| formula | symmetry | case | functional | computed bandgap [eV] | observed |
|---|---|---|---|---|---|
| BaPbZr2O6 | Pmm2 | - | HSE06@PBE | 4.9 | - |
| NiO8ICl | R3 | - | HSE06 | 3.8 | - |
| Mg2PH | P-6m2 | at p = 6 GPa | AM05 | 1.3 | - |
| CuMgSe2 | R3m | - | PBE+D3(BJ) | 0.0 | - |
| Ca3H2I4 | I4/mmm | at 6 GPa | PBE0@PBE | 3.8 | - |
| Pb2ZrSnO6 | Amm2 | - | MS2 | 2.4 | - |
| PdPtGe | Amm2 | sheared by +5.4% between the [010] and [001] axes | LAK | 0.0 | - |
| KNaPt4Se3S3 | Cm | under biaxial strain of -1.6% in the (001) plane | PBE | 1.0 | - |
| GeSiN2O | Cc | under biaxial strain of +3% in the (010) plane | HSE06@PBE | 4.8 | - |
| NaYZr2O6 | Fm-3m | - | PBE | 2.5 | - |
| Ga6Al2NP7 | Pm | under biaxial strain of +0.8% in the (100) plane | HSE06@PBE | 1.5 | - |
| KLaBiTaO6 | P4mm | - | HSE06@PBE | 3.0 | - |
| Ag2Cd | I4/mmm | - | vdW-DF-cx | 0.0 | - |
| Ta5MoC3N3 | P3m1 | -2% uniaxial strain along [11-20] | revPBE | 0.0 | - |
| cubic CaTiO3 | Pm-3m | - | GW (G0W0@PBE) | 3.3 | CaTiO3 (Pnma): band gap 3.5 eV (approximate value) |
| BiSbSeTe2 | - | ultrathin sheet, ε_biax = -1% in plane | HSEsol | 1.2 | - |